DFT results

Q: What does DFT (PBEsol) give for NaVO2 (space group No. 166) ((001) plane strained biaxially by +3%) (remark: not the ground state)?
A: The strain perpendicular to the (001) plane is -2.069 %.

Task: estimate the DFT (PBE) result for Na3NbO8 (space group No. 121) ((001) plane strained biaxially by -1%).
Answer: strain perpendicular to the (001) plane 1.210 %

Q: What does r2SCAN meta-GGA give for Pb2ZrNbO6 (space group No. 99) ((001) plane strained biaxially by -1.2%)?
A: The strain perpendicular to the (001) plane is 1.571 %.

Q: What does DFT (PBE) give for Hf2Au (space group I4/mmm) (+4.5% biaxial strain in the (001) plane)?
A: The strain perpendicular to the (001) plane is -5.896 %.

Q: What does DFT (PBE) give for tetragonal MoGe2 ((001) plane strained biaxially by -0.5%)?
A: The strain perpendicular to the (001) plane is 0.244 %.

Q: What does DFT (PBEsol) give for La2CoCuSb4 (space group No. 115) ((001) plane strained biaxially by +0.75%)?
A: The strain perpendicular to the (001) plane is -0.736 %.

Q: What does DFT (PBEsol) give for LuNi2B2C (space group No. 139) ((001) plane strained biaxially by -1.5%)?
A: The strain perpendicular to the (001) plane is 1.188 %.

Task: estimate the r2SCAN meta-GGA result for ThCr2Si2-type LaPd2As2 ((001) plane strained biaxially by +4.5%).
Answer: strain perpendicular to the (001) plane -5.071 %

Q: What does DFT (PBE) give for Li3CuO3 (space group No. 136) ((001) plane strained biaxially by -1.5%)?
A: The strain perpendicular to the (001) plane is 1.411 %.

Task: estimate the DFT (PBE) result for BaMnSb2 (space group No. 139) ((001) plane strained biaxially by +0.5%).
Answer: strain perpendicular to the (001) plane -0.436 %

Task: estimate the r2SCAN meta-GGA result for CaPd2Ge2 (space group I4/mmm) (+3% biaxial strain in the (001) plane).
Answer: strain perpendicular to the (001) plane -3.468 %

Task: estimate the DFT (PBE) result for K2NaCl3 (space group I4/mmm) (-1% biaxial strain in the (001) plane).
Answer: strain perpendicular to the (001) plane 0.376 %

Q: What does DFT (PBE) give for Ti4H5 (space group No. 111) ((001) plane strained biaxially by -3%)?
A: The strain perpendicular to the (001) plane is 3.449 %.

Task: estimate the DFT (PBE) result for HfZrGe2O8 (space group I-4) (-1.5% biaxial strain in the (001) plane).
Answer: strain perpendicular to the (001) plane 1.367 %

Task: estimate the DFT (PBEsol) result for tetragonal YOCl (space group No. 129) ((001) plane strained biaxially by -1.5%).
Answer: strain perpendicular to the (001) plane 2.336 %

Q: What does DFT (PBE) give for WGeSi (space group No. 107) ((001) plane strained biaxially by +1.5%)?
A: The strain perpendicular to the (001) plane is -0.603 %.